Computed values

Q: What does DFT-HSE06 give for near-interface oxygen vacancy in a-SiO<sub>2</sub>/a-InGaZnO<sub>4</sub> (5.6 Å from interface 1 on the amorphous SiO<sub>2</sub> side) (remark: one site in one model; one charge is only metastable; includes a wider rearrangement of the stack; an unsure charge correction; this method missed its lab check)?
A: The transition level above valence band of amorphous InGaZnO4 (+2/+1) is 4.80 eV and the transition level above valence band of amorphous InGaZnO4 (+2/0) is 4.22 eV.

Q: What does TASK give for C on O's site with added H near the interface of amorphous Al2O3 on amorphous InGaZnO4 (1.2 Å into the amorphous InGaZnO4 from interface 1) (remark: one site in one model; a metastable level in HSE06; the glass itself may hold the carrier; its depth differs with its charge; the same calculation in HSE06 missed its lab check)?
A: The transition level above valence band of amorphous InGaZnO4 (0/-1) is 1.91 eV.